Calculated properties

amorphous InGaO_x (In/Ga = 1/5), Ga atom (bonded to 4 O at 1.86 to 1.92 Å), pristine, quenched model 8 | LAK on r²SCAN geometries (remark: such values missed their lab check; a learned potential made the glass) | quadrupole coupling C_Q of ⁷¹Ga -11.7 MHz
amorphous In-Ga-Zn oxide (In:Ga:Zn = 3:1:1), Ga atom (bonded to 5 O; 3.99 Å from the defect) at interstitial H (charge +1; as a hydroxyl; nearest metals In at 2.4 Å, Zn at 2.5 Å, Zn at 2.6 Å, In at 2.6 Å and In at 2.6 Å) | LAK on r²SCAN geometries (remark: such values missed their lab check; a learned potential made the glass) | quadrupole coupling C_Q of ⁷¹Ga 10.3 MHz
amorphous Ga<sub>2</sub>O<sub>3</sub>, Ga atom (bonded to 4 O at 1.80 to 1.87 Å), pristine, quenched model 7 | LAK on r²SCAN geometries (remark: such values missed their lab check; a learned potential made the glass) | quadrupole coupling C_Q of ⁷¹Ga 15.2 MHz
amorphous GaZnO_x (Ga/Zn = 1/1), Ga atom (bonded to 4 O at 1.81 to 1.88 Å) (the lower in coupling of 2 such), pristine, quenched model 5 | r²SCAN with semicore states (remark: such values missed their lab check; a learned potential made the glass) | quadrupole coupling C_Q of ⁷¹Ga -10.3 MHz
amorphous 1:3:2 indium-gallium-zinc oxide, Ga atom (bonded to 5 O; 3.95 Å from the defect) at interstitial H (charge -1; as a hydroxyl; nearest metals Ga at 2.4 Å, Zn at 2.5 Å, In at 2.6 Å, Zn at 2.8 Å and Zn at 2.8 Å) | LAK on r²SCAN geometries (remark: such values missed their lab check; a learned potential made the glass; metals trap two of the electrons, and in HSE06 such forms are almost never as stable as charge +1) | quadrupole coupling C_Q of ⁷¹Ga -15.5 MHz
amorphous GaZnO_x (Ga/Zn = 1/2), Ga atom (bonded to 4 O at 1.80 to 1.88 Å) (the higher in coupling of 2 such), pristine, quenched model 3 | r²SCAN with semicore states (remark: such values missed their lab check; a learned potential made the glass) | quadrupole coupling C_Q of ⁷¹Ga -10.4 MHz
amorphous InGaO_x (In/Ga = 1/1), Ga atom (bonded to 4 O; 3.75 Å from the defect) at an O vacancy holding one H (charge +1; as H on metal; the missing O was bonded to 1 In and 2 Ga; nearest metals Ga at 1.6 Å, In at 2.1 Å, Ga at 2.1 Å, In at 3.5 Å and Ga at 3.7 Å) | DFT-r2SCAN (remark: such values missed their lab check; a learned potential made the glass; the sign means little, as η is near 1) | quadrupole coupling C_Q of ⁷¹Ga 17.1 MHz | field-gradient asymmetry η 0.95
amorphous In-Ga-Zn oxide (In:Ga:Zn = 1:1:4), Ga atom (bonded to 5 O; 3.30 Å from the defect) at interstitial H (charge -1; as a hydroxyl; nearest metals Zn at 2.3 Å, Zn at 2.5 Å, Zn at 2.5 Å, Zn at 2.6 Å and Zn at 2.9 Å) | HSE06 on r²SCAN geometries (remark: such values missed their lab check; a learned potential made the glass; metals trap two of the electrons, and in HSE06 such forms are almost never as stable as charge +1; includes a lasting rearrangement of the glass) | quadrupole coupling C_Q of ⁷¹Ga 18.3 MHz